Crystal & Functional & Remark & Migration barrier of the Hf_Ru–V_Ru complex in the [4-510] direction [eV] & Migration activation energy E$_m$ of interstitial(cy) Hf parallel to [4-510] [eV] \\
\hline
Hf diffusion along the Σ7 (21-30)[0001] symmetric tilt grain boundary in hcp Ru & RPBE & the same calculation in r2SCAN missed its lab check & 3.54 & 4.38 \\